When V substituting for Ta in amorphous Ru₅₀Ta₅₀ (arithmetic mean over sites) is calculated with r²SCAN (remark: not checked against measurements; a learned potential made the glass; only 2 sites gave a value; sites were chosen for an easy hop of the host's atom), the energy barrier for hopping into an adjacent Ta vacancy is 0.70 eV.
When Bi_Ta in a-Ta₂N (arithmetic mean over sites) is calculated with PBEsol on r²SCAN geometries (remark: not checked against measurements; a learned potential made the glass; only 1 site gave a value; sites were chosen for an easy hop of the host's atom), the energy barrier for hopping into an adjacent Ta vacancy is 0.97 eV.
We ran r²SCAN on Si_Ta in a-TaC (arithmetic mean over sites) (remark: not checked against measurements; a learned potential made the glass; only 2 sites gave a value; sites were chosen for an easy hop of the host's atom) and found that its energy barrier for hopping into an adjacent Ta vacancy is 0.58 eV.
When Ag_Ta in a-Ru₃₇Ta₃₇N₂₆ (arithmetic mean over sites) is calculated with RPBE on r²SCAN geometries (remark: not checked against measurements; a learned potential made the glass; only 2 sites gave a value; sites were chosen for an easy hop of the host's atom), the energy barrier for hopping into an adjacent Ta vacancy is 0.25 eV.
When W on Ta's site in amorphous Ta50Si20N30 (mean over sites) is calculated with r²SCAN (remark: not checked against measurements; a learned potential made the glass; the electronic state varies in some hops; sites were chosen for an easy hop of the host's atom), the energy barrier for hopping into an adjacent Ta vacancy is 1.93 eV and the Ea(vacancy hop) − Ea(Ta self-hop), from barrier difference minus vacancy binding is 0.02 eV.
When Sn on Ta's site in amorphous TaC (mean over sites) is calculated with RPBE on r²SCAN geometries (remark: not checked against measurements; a learned potential made the glass; some hops don't start from their lowest state; other atoms move most in some hops; some hops end in hardly any well; only 2 sites gave a value; sites were chosen for an easy hop of the host's atom), the energy barrier for hopping into an adjacent Ta vacancy is 0.90 eV and the Ea(vacancy hop) − Ea(Ta self-hop), from barrier difference minus vacancy binding is -1.38 eV.
We ran r²SCAN on Ti_Ta in a-Ta₄N (arithmetic mean over sites) (remark: not checked against measurements; a learned potential made the glass; some hops end in hardly any well; sites were chosen for an easy hop of the host's atom) and found that its energy barrier for hopping into an adjacent Ta vacancy is 0.64 eV and its Ea(vacancy hop) − Ea(Ta self-hop), from barrier difference minus vacancy binding is -0.26 eV.
When Na_Ta in a-Ru₃₇Ta₃₇N₂₆ (arithmetic mean over sites) is calculated with RPBE on r²SCAN geometries (remark: not checked against measurements; a learned potential made the glass; some hops end in hardly any well; only 2 sites gave a value; sites were chosen for an easy hop of the host's atom), the energy barrier for hopping into an adjacent Ta vacancy is 0.35 eV and the Ea(vacancy hop) − Ea(Ta self-hop), from barrier difference minus vacancy binding is -0.76 eV.
We ran PBEsol on r²SCAN geometries on Rh_Ta in a-Ta₄N₅ (arithmetic mean over sites) (remark: not checked against measurements; a learned potential made the glass; sites were chosen for an easy hop of the host's atom) and found that its energy barrier for hopping into an adjacent Ta vacancy is 0.94 eV.
When Mo_Ta in a-Ta₃₆Si₁₄N₅₀ (arithmetic mean over sites) is calculated with PBEsol on r²SCAN geometries (remark: not checked against measurements; a learned potential made the glass; the electronic state varies in some hops; only 1 site gave a value; sites were chosen for an easy hop of the host's atom), the energy barrier for hopping into an adjacent Ta vacancy is 1.14 eV and the Ea(vacancy hop) − Ea(Ta self-hop), from barrier difference minus vacancy binding is 0.97 eV.
We ran r²SCAN on Ag_Ta in a-Ta₅₀Si₂₀N₃₀ (arithmetic mean over sites) (remark: not checked against measurements; a learned potential made the glass; some hops end in hardly any well; only 2 sites gave a value; sites were chosen for an easy hop of the host's atom) and found that its energy barrier for hopping into an adjacent Ta vacancy is 0.55 eV and its Ea(vacancy hop) − Ea(Ta self-hop), from barrier difference minus vacancy binding is -1.91 eV.
When Ge_Ta in a-TaN (arithmetic mean over sites) is calculated with r²SCAN (remark: not checked against measurements; a learned potential made the glass; some hops don't start from their lowest state; some hops end in hardly any well; the glass settled further at some sites; sites were chosen for an easy hop of the host's atom), the energy barrier for hopping into an adjacent Ta vacancy is 0.43 eV.
When Al on Ta's site in amorphous TaN (mean over sites) is calculated with RPBE on r²SCAN geometries (remark: not checked against measurements; a learned potential made the glass; some hops don't start from their lowest state; some hops end in hardly any well; sites were chosen for an easy hop of the host's atom), the energy barrier for hopping into an adjacent Ta vacancy is 0.34 eV.
When P_Ta in a-Ta₄N₅ (arithmetic mean over sites) is calculated with r²SCAN (remark: not checked against measurements; a learned potential made the glass; sites were chosen for an easy hop of the host's atom), the energy barrier for hopping into an adjacent Ta vacancy is 1.15 eV.
When K_Ta in a-Ta₄N₅ (arithmetic mean over sites) is calculated with PBEsol on r²SCAN geometries (remark: not checked against measurements; a learned potential made the glass; only 1 site gave a value; sites were chosen for an easy hop of the host's atom), the energy barrier for hopping into an adjacent Ta vacancy is 3.25 eV.
We ran RPBE on r²SCAN geometries on Sn_Ta in a-Ru₃₇Ta₃₇N₂₆ (arithmetic mean over sites) (remark: not checked against measurements; a learned potential made the glass; only 1 site gave a value; sites were chosen for an easy hop of the host's atom) and found that its energy barrier for hopping into an adjacent Ta vacancy is 0.90 eV.